First-principles data

* Al1 Co2 Cu1 (space group P4/mmm), lattice parameters set to Ru2CuAl values: LDA electronic density of states near the Fermi level (within about 0.2 eV) 1.056 states/eV per atom, average Fermi velocity 1.897 10⁵ m/s, spin polarisation in the vicinity of the Fermi level -61.79 %, maximum local spin moment 0.694 μB
* Ag1 Cu6 Pt1 (space group P4/mmm): BEEF-vdW (remark: doubtful) electronic density of states near the Fermi level (within about 0.2 eV) 0.268 states/eV per atom